{"compound": "tetragonal lanthanum palladium copper germanide (La2PdCu3Ge4)", "space_group": "No. 115", "method": "r2SCAN+SOC", "D(E) averaged from about 0.4 eV below to about 0.4 eV above E_F [states/eV per atom]": 0.406}
{"compound": "monoclinic Rh-In compound Rh7In3", "space_group": "No. 12", "method": "r2SCAN meta-GGA", "calculated energy gap [eV]": 0.0}
{"compound": "BeNi2Si", "space_group": "P4/mmm", "system": "neutral Si vacancy, 32-atom cell, from the pure elements", "method": "PET-OMat-S (machine-learned potential)", "defect formation enthalpy ΔH_f [eV]": 0.8}
{"compound": "tetragonal In7P5As2", "space_group": "No. 119", "system": "gallium dopant on an indium site (site 2 of 4), 1 out of 14", "method": "HSE06 hybrid DFT", "calculated largest E_g near the Fermi energy [eV]": 1.088, "calculated energy of the lowest unoccupied state relative to the highest occupied state [eV]": 1.088}
{"compound": "tetragonal lanthanum nickel antimonide (LaNiSb2)", "space_group": "No. 129", "system": "neutral antimony self-interstitial, 32-atom simulation cell, with respect to the elemental phases", "method": "HSE06 hybrid DFT", "remark": "doubtful: it includes the strain energy of another functional's geometry", "defect formation enthalpy ΔH_f [eV]": 2.2}
{"compound": "tetragonal barium strontium sulfide (BaSr3S4)", "space_group": "No. 123", "system": "neutral vacant strontium site (site 1 of 2), 32-atom supercell", "method": "optPBE-vdW", "remark": "doubtful: the moment doesn't fit the electron count, so bands are partly filled on this k-mesh", "net magnetic moment of the simulation cell (spin only) [μ_B]": 1.58, "largest atomic spin magnetic moment [μ_B]": 0.141}
{"compound": "CuAlSTe", "space_group": "Cc", "system": "Sb substituting for Te, 1 in 8", "method": "HSE06 hybrid DFT", "calculated largest E_g near the Fermi energy [eV]": 1.507, "calculated energy of the lowest unoccupied state relative to the highest occupied state [eV]": 0.779, "net magnetic moment of the simulation cell (spin only) [μ_B]": 1, "largest atomic spin magnetic moment [μ_B]": 0.236}
{"compound": "orthorhombic Ca-Au-Zn compound CaAu2Zn5(010) slab", "space_group": "No. 71", "system": "film 11.1 angstroms in thickness", "method": "DFT (PBEsol)", "γ_surf [J/m^2]": 1.0}
{"compound": "monoclinic indium selenide (In3Se4)", "space_group": "No. 12", "system": "(110) facet, film 7.6 angstroms in thickness", "method": "SCAN+rVV10", "remark": "doubtful: it includes the strain energy of another functional's geometry", "γ_surf [J/m^2]": 0.3}
{"compound": "LaRh3Ga2", "space_group": "P6/mmm", "system": "neutral C interstitial, 36-atom cell, from the pure elements", "method": "BEEF-vdW", "remark": "doubtful: it includes the strain energy of another functional's geometry", "defect formation enthalpy ΔH_f [eV]": 1.9}
{"compound": "V5MnRu4", "space_group": "P4/mmm", "system": "(101) surface, 11.5 Å film", "method": "DFT (PBEsol)", "workfunction [eV]": 4.1}
{"compound": "GaBNP", "space_group": "P3m1", "system": "(11-20) surface, 9.5 Å film", "method": "HSE06 hybrid DFT", "γ_surf [J/m^2]": 1.1}
{"compound": "trigonal W4STe7", "space_group": "No. 156", "system": "antimony dopant on a tellurium site (site 1 of 7), 1 out of 28", "method": "DFT (PBEsol)", "remark": "doubtful: it includes the strain energy of another functional's geometry", "substitutional energy [eV]": 1.1}
{"compound": "RbRuF6", "space_group": "R-3m", "system": "(11-20) surface, 11.7 Å film", "method": "r2SCAN+D3(BJ)-ATM", "E_vac − E_VBM [eV]": 8.3}
{"compound": "tetragonal Co-Sn compound CoSn4", "space_group": "No. 125", "method": "DFT-LDA", "calculated energy gap [eV]": 0.0}
{"compound": "tetragonal indium tin telluride (InSn2Te4)", "space_group": "No. 122", "system": "(110) facet, film 7.4 angstroms in thickness", "method": "HSE06 hybrid DFT", "D(E) averaged from about 0.2 eV below to about 0.2 eV above E_F [states/eV per atom]": 0.306}
{"compound": "monoclinic magnesium scandium manganese sulfide (Mg2Sc2MnS6)", "space_group": "No. 12", "system": "(110) facet, film 15.7 angstroms in thickness", "method": "PET-OMat-S (machine-learned potential)", "γ_surf [J/m^2]": 0.6}
{"compound": "rhombohedral yttrium molybdenum oxide (Y6MoO12)", "space_group": "No. 148", "system": "phosphorus dopant on an oxygen site (next to 4 Y), 1 out of 36", "method": "DFT (PBEsol)", "net magnetic moment of the simulation cell (spin only) [μ_B]": 1, "largest atomic spin magnetic moment [μ_B]": 0.323}
{"compound": "Bi2Te", "space_group": "P-3m1", "system": "Sb substituting for Bi (site 2 of 3), 1 in 24", "method": "rVV10", "substitutional energy [eV]": 0.3}
{"compound": "Mg7BiTe8", "space_group": "P-4m2", "system": "far pair", "method": "r2SCAN+D3(BJ)-ATM", "net magnetic moment of the simulation cell (spin only) [μ_B]": 2, "largest atomic spin magnetic moment [μ_B]": 0.403}
{"compound": "tetragonal lanthanum cobalt palladium antimonide (LaCoPdSb2)", "space_group": "No. 129", "method": "DFT (PBEsol)", "formation energy from the elements [eV/atom]": -0.8}
{"compound": "Zr2CS MAX phase", "method": "DFT (PBEsol)", "D(E) averaged from about 0.2 eV below to about 0.2 eV above E_F [states/eV per atom]": 0.213}
{"compound": "EuAuAs", "space_group": "P63/mmc", "system": "(11-20) surface, 8.8 Å film", "method": "HSE06 hybrid DFT", "largest atomic spin magnetic moment [μ_B]": 6.955}
{"compound": "monoclinic sodium iridium oxide (Na2IrO4)", "space_group": "No. 12", "method": "vdW-DF-cx", "D(E) averaged from about 0.2 eV below to about 0.2 eV above E_F [states/eV per atom]": 0.589, "spin polarization P close to the Fermi level [%]": 72.71, "largest atomic spin magnetic moment [μ_B]": 0.460}
{"compound": "V2MoMn", "space_group": "F-43m", "method": "SevenNet-0 (machine-learned potential)", "formation energy from the elements [eV/atom]": -0.1}
{"compound": "tetragonal scheelite BiVO4", "system": "yttrium dopant on a vanadium site, dopant: Y, 25%", "method": "HSE06 hybrid DFT", "remark": "doubtful: two programs disagree under PBEsol", "unit cell dimension c [Å]": 11.87}
{"compound": "Ge3SiC4", "space_group": "Pm", "method": "SG4", "D(E) averaged from about 0.4 eV below to about 0.4 eV above E_F [states/eV per atom]": 0.234}
{"compound": "monoclinic scandium copper tin sulfide (ScCuSnS3)", "space_group": "No. 11", "system": "neutral tin self-interstitial, 36-atom simulation cell, with respect to the elemental phases", "method": "DFT-LDA", "remark": "doubtful: it includes the strain energy of another functional's geometry", "defect formation enthalpy ΔH_f [eV]": 1.2}
{"compound": "barium iron hydride (BaFe2H6)", "system": "(10-11)-cut slab, ~9 Å thick, indexed on the ordered crystal's axes, outermost H replaced by F", "method": "DFT (PBEsol)", "magnetic moment [Bohr magnetons per atom]": 0.6}
{"compound": "monoclinic La-Ir-Pt compound La3IrPt2", "space_group": "No. 12", "system": "silver dopant on a platinum site (site 2 of 2), 1 out of 12", "method": "r2SCAN meta-GGA", "unit-cell parameter a [Å]": 13.94, "lattice parameter b [Å]": 4.605, "unit cell dimension c [Å]": 9.835, "mean distance between the dopant and its 8 nearest neighbours [Å]": 3.041, "relative change in mean atomic volume [%]": 0.687}
{"compound": "RbAuC2", "space_group": "P4/mmm", "method": "PET-OMat-S (machine-learned potential)", "mean atomic volume [Å^3/atom]": 28}
{"compound": "MgLa5Sc2", "space_group": "I4mm", "system": "neutral Sc-on-Mg antisite, 32-atom cell, from the pure elements", "method": "BEEF-vdW", "remark": "doubtful: it includes the strain energy of another functional's geometry", "defect formation enthalpy ΔH_f [eV]": 0.1}